r²SCAN+rVV10//rev-vdW-DF2 gives the surface reaction SiCl3CH3_ads → SiCl2CH3_ads + Cl_ads on single-crystal Co(0001) (remark: not checked against measurements) an energy of reaction with all species adsorbed separately of -1.73 eV.
PBE0-D3(BJ) on r²SCAN+rVV10 geometries gives the reaction Te-O + HF → Te-F + H-O of one molecule with one Te-O bond in amorphous TeO2 (at one 2.13 Å bond picked as typical, with the attacked Te bonded to 4 O, and the leaving O to 2 Te at an angle of 132° to the bond) (remark: the same calculation in r2SCAN+rVV10 missed its lab check on reaction energies; a learned potential made the glass; other bonds change too; the molecule splits at another bond first; the attacked bond doesn't fully break) a reaction energy relative to the gas-phase molecule and the pristine glass (negative = exothermic) of -0.11 eV.
rev-vdW-DF2 gives the reaction SiI3OC(CH3)(CHC(CH3)(O))* ⟶ acac* + SiI3* on a NiSi(010) slab terminated by Ni and Si (cell axes ordered b < a < c) (acac: acetylacetonate) (remark: not checked against measurements; a lower, chelated state may have been missed; an adsorbate has partly split) an energy of reaction with all species adsorbed separately of -1.61 eV.
optB88-vdW//rev-vdW-DF2 predicts that the reaction C5H6* → C5H5* + H* on the Pt(111) surface (remark: not checked against measurements) has an energy of reaction with all species adsorbed separately of -0.06 eV.